Formula, Case, Functional, Remark, Result
hydrogen-covered GaN(000-1), "reaction In(CH3)3(g) + H* → In(CH3)2* + CH4(g) (exchange with a surface group; the molecule's C atom bonds to the surface group's H atom, and the rest of the molecule stays on the surface) at a surface N atom, H on 3 of every 4 surface atoms, 1.05 nm² slab cell", transition-state theory on r2SCAN+rVV10, not checked against measurements, "log10 of the number of barrier crossings per second per free site from the gas at 1 Torr, 700 °C 2.7; log10 of the number of barrier crossings per second per free site from the gas at 1 Torr, 900 °C 2.4; log10 of the number of barrier crossings per second per free site from the gas at 1 Torr, 1100 °C 2.2; common logarithm of the rate constant in s⁻¹ for the adsorbed reactant to cross the barrier at 700 °C 7.6; common logarithm of the rate constant in s⁻¹ for the adsorbed reactant to cross the barrier at 900 °C 8.7; common logarithm of the rate constant in s⁻¹ for the adsorbed reactant to cross the barrier at 1100 °C 9.5"
"bilayer-stepped 4H-SiC(000-1), otherwise H-saturated", "reaction C2H2(g) → C2H2* (addition to dangling bonds; one C atom bonds to each site) at an atom of a step's edge and a top atom bonded to it (bare Si and bare C), surface cell area 2.62 nm²", transition-state theory on HSE06-D3(BJ)//r2SCAN+rVV10, r2SCAN+rVV10 missed its lab check on barriers, "log10 of the number of barrier crossings per second per free site from the gas at 1 Torr, 1100 °C 3.6; log10 of the number of barrier crossings per second per free site from the gas at 1 Torr, 1350 °C 3.6; log10 of the number of barrier crossings per second per free site from the gas at 1 Torr, 1600 °C 3.6; common logarithm of the rate constant in s⁻¹ for the adsorbed reactant to cross the barrier at 1100 °C 11.3; common logarithm of the rate constant in s⁻¹ for the adsorbed reactant to cross the barrier at 1350 °C 11.4"
"α-quartz SiO2(0001) with 9.7 OH per nm², all in geminal Si(OH)2 pairs", "etch step (*O)2Si(OH)2 + FNO(g) → (*O)2SiF(OH) + OH(NO)(g) (FNO replacing OH), surface unit cell of 1.44 nm²", transition-state theory on ωB97M-V//r2SCAN+rVV10, r2SCAN+rVV10 missed its lab check on barriers; a lower path may exist, "common logarithm of the reaction frequency per free site in s⁻¹ at 25 °C, gas supplied at 1 Torr -8.1; common logarithm of the reaction frequency per free site in s⁻¹ at 250 °C, gas supplied at 1 Torr -4.4; common logarithm of the reaction frequency per free site in s⁻¹ at 600 °C, gas supplied at 1 Torr -2.3; lg(k/s⁻¹) at 25 °C, reactant already adsorbed -1.8; lg(k/s⁻¹) at 250 °C, reactant already adsorbed 3.5; lg(k/s⁻¹) at 600 °C, reactant already adsorbed 6.2"
hydroxylated monoclinic HfO2(-111) with 2.3 terminal and 2.3 bridging OH/nm², "reaction O-Hf(C5H5)(NMe2)2* + H2O → O-Hf(C5H5)(NMe2)(OH)* + HNMe2 (co-reactant's ligand exchange; following O-H* + HfCp(NMe2)3 → O-Hf(C5H5)(NMe2)2* + HNMe2; the grafted Hf is bonded to two O of the surface), surface cell area 1.31 nm²", transition-state theory on RPBE//r2SCAN+rVV10, r2SCAN+rVV10 missed its lab check on barriers; a higher saddle may lie on the way; the barrier may be largely the molecule's release from another site, "log10 of the number of barrier crossings per second per free site from the gas at 1 Torr, 300 °C -10.5; log10 of the number of barrier crossings per second per free site from the gas at 1 Torr, 400 °C -8.7; common logarithm of the rate constant in s⁻¹ for the adsorbed reactant to cross the barrier at 100 °C -12.6; common logarithm of the rate constant in s⁻¹ for the adsorbed reactant to cross the barrier at 200 °C -7.3; common logarithm of the rate constant in s⁻¹ for the adsorbed reactant to cross the barrier at 300 °C -3.8; common logarithm of the rate constant in s⁻¹ for the adsorbed reactant to cross the barrier at 400 °C -1.4"
"Si(110), with one F on each top Si atom", "etch step (*Si)SiF3 + HF(g) → *SiH + SiF4(g) (HF breaking the last Si-Si back bond; once the site has reacted with 2 F2), 1.25 nm² cell", transition-state theory on RPBE//r2SCAN+rVV10, r2SCAN+rVV10 missed its lab check on barriers; a higher saddle may lie on the way; a lower path may exist, decadic logarithm of the barrier-crossing frequency per vacant site in s⁻¹ from the gas at 1 Torr and 25 °C -32.1; decadic logarithm of the barrier-crossing frequency per vacant site in s⁻¹ from the gas at 1 Torr and 250 °C -17.3; decadic logarithm of the barrier-crossing frequency per vacant site in s⁻¹ from the gas at 1 Torr and 600 °C -9.3
clean InP(001)-2×4 with mixed dimers, "reaction AsH3(g) → AsH2* + H* (dissociative adsorption; AsH2 goes to the In atom and H to the P atom) at the two atoms of one dimer (bare In and bare P), 2.77 nm² cell", transition-state theory on RPBE//r2SCAN+rVV10, r2SCAN+rVV10 missed its lab check on barriers, "log10 of the number of barrier crossings per second per free site from the gas at 1 Torr, 400 °C -2.7; log10 of the number of barrier crossings per second per free site from the gas at 1 Torr, 550 °C -1.6; log10 of the number of barrier crossings per second per free site from the gas at 1 Torr, 700 °C -0.9"
clean (100) facet of MgO, "etch step CF3I(g) → CF3 (on 2 Mg and 1 O) + I (on 2 Mg) (CF3I breaking its C-I bond), 1.41 nm² supercell", transition-state theory on r2SCAN+rVV10, not checked against measurements; a lower path may exist, decadic logarithm of the barrier-crossing frequency per vacant site in s⁻¹ from the gas at 1 Torr and 25 °C -27.6; decadic logarithm of the barrier-crossing frequency per vacant site in s⁻¹ from the gas at 1 Torr and 250 °C -15.2; decadic logarithm of the barrier-crossing frequency per vacant site in s⁻¹ from the gas at 1 Torr and 600 °C -8.4; log10 of the rate constant in s⁻¹ for passage from the adsorbed state through the TS at 25 °C -22.8; log10 of the rate constant in s⁻¹ for passage from the adsorbed state through the TS at 250 °C -7.6; log10 of the rate constant in s⁻¹ for passage from the adsorbed state through the TS at 600 °C 0.5
H-covered Si(001)-2×1, "reaction Si2Cl6(g) + H* → SiCl3* + SiHCl3(g) (exchange with a surface group; the two bonds swap partners) at a surface Ge atom next to Si, 2.36 nm² cell", transition-state theory on HSE06-D3(BJ)//r2SCAN+rVV10 with a ωB97M-V cluster correction, not checked against measurements; a lower path may exist, log10 of the number of barrier crossings per second per free site from the gas at 1 Torr and 400 °C -15.4; log10 of the number of barrier crossings per second per free site from the gas at 1 Torr and 600 °C -11.5; log10 of the number of barrier crossings per second per free site from the gas at 1 Torr and 800 °C -9.1; log10 of the number of barrier crossings per second per free site from the gas at 1 Torr and 1000 °C -7.4; lg(k/s⁻¹) for passage over the barrier from the adsorbed state at 400 °C -7.4; lg(k/s⁻¹) for passage over the barrier from the adsorbed state at 600 °C -2.6
clean Ge(001)-(2×1), "reaction Ge2H6(g) → GeH3* + GeH3* (dissociative adsorption; the two halves go to facing atoms of two dimer rows) at whichever two nearby dimer atoms give the lowest path (bare Ge and bare Ge), surface cell area 2.56 nm²", transition-state theory on HSE06-D3(BJ)//r2SCAN+rVV10, r2SCAN+rVV10 missed its lab check on barriers, "log10 of the number of barrier crossings per second per free site from the gas at 1 Torr, 300 °C 2.8; log10 of the number of barrier crossings per second per free site from the gas at 1 Torr, 400 °C 2.6; log10 of the number of barrier crossings per second per free site from the gas at 1 Torr, 500 °C 2.5; common logarithm of the rate constant in s⁻¹ for the adsorbed reactant to cross the barrier at 300 °C 7.2; common logarithm of the rate constant in s⁻¹ for the adsorbed reactant to cross the barrier at 400 °C 8.0; common logarithm of the rate constant in s⁻¹ for the adsorbed reactant to cross the barrier at 500 °C 8.5"
"clean Si(001)-2×1, with one P atom in the nearest like top site that isn't bonded to the site", "reaction AsH3(g) → AsH2* + H* (dissociative adsorption) at the two atoms of one dimer (bare Si and bare Si), 2.36 nm² cell", transition-state theory on HSE06-D3(BJ)//r2SCAN+rVV10, r2SCAN+rVV10 missed its lab check on barriers, "log10 of the number of barrier crossings per second per free site from the gas at 1 Torr, 1000 °C 4.4"
β-Si3N4(0001) surface terminated with 6.0 F and 6.0 NH per nm², "ligand transfer F* + Al(CH3)3 → CH3* + AlF(CH3)2, which hands CH3 to a top Si atom (originally bonded to 3 N and 1 F), surface unit cell of 1.50 nm²", transition-state theory on rev-vdW-DF2//r2SCAN+rVV10, r2SCAN+rVV10 missed its lab check on barriers; a higher saddle may lie on the way, "common logarithm of the reaction frequency per free site in s⁻¹ at 150 °C, gas supplied at 1 Torr -12.9; common logarithm of the reaction frequency per free site in s⁻¹ at 250 °C, gas supplied at 1 Torr -10.8; common logarithm of the reaction frequency per free site in s⁻¹ at 350 °C, gas supplied at 1 Torr -9.3; lg(k/s⁻¹) at 150 °C, reactant already adsorbed -6.3; lg(k/s⁻¹) at 250 °C, reactant already adsorbed -3.0; lg(k/s⁻¹) at 350 °C, reactant already adsorbed -0.7"
unpassivated GaAs(110) surface, "reaction HfCl4 → HfCl3* + Cl* (dissociative adsorption), surface cell area 1.35 nm²", transition-state theory on rev-vdW-DF2//r2SCAN+rVV10, r2SCAN+rVV10 missed its lab check on barriers, "log10 of the number of barrier crossings per second per free site from the gas at 1 Torr, 300 °C 4.2; log10 of the number of barrier crossings per second per free site from the gas at 1 Torr, 400 °C 3.8; common logarithm of the rate constant in s⁻¹ for the adsorbed reactant to cross the barrier at 100 °C 6.9; common logarithm of the rate constant in s⁻¹ for the adsorbed reactant to cross the barrier at 200 °C 8.1; common logarithm of the rate constant in s⁻¹ for the adsorbed reactant to cross the barrier at 300 °C 8.9; common logarithm of the rate constant in s⁻¹ for the adsorbed reactant to cross the barrier at 400 °C 9.5"